According to HSE06-D3(BJ)//r2SCAN+rVV10, the reaction Ru(CO)3(tmm·H)* + H2 → RuH(CO)3* + tmm·H2 on non-crystalline SiO2 with 4.1 OH groups per square nanometre and Ru(CO)3(tmm·H) grafted onto O by reaction of Ru(tmm)(CO)3 with a surface O-H group (slab cell with a surface area of 1.45 nm²) (remark: not checked against measurements; one patch of a glass that a learned potential made; the slab has a lower form) has an activation energy from the adsorbed state of 1.08 eV, a ΔE_TS (vs. separated reactants) of 0.97 eV, a reaction energy with the products still adsorbed, referenced to the separated reactants of 0.20 eV, an overall energy change of reaction from isolated reactants to isolated products of 0.64 eV, an E(separated products) − E(separated reactants), with the surface annealed of 0.21 eV and an energy cost of desorbing the volatile by-product of 0.44 eV.